Computed values

Formula & Symmetry & System & Theory & Near-Fermi-level density of states (DOS, window half-width ≈ 0.2 eV) [states/eV per atom] \\
\hline
(10$\bar{1}$0) ZnCuRh$_2$Sc$_4$ surface & R$\bar{3}$m, #166 & d$_{slab}$ = 5.3 Å & r2SCAN+rVV10 & 0.830 \\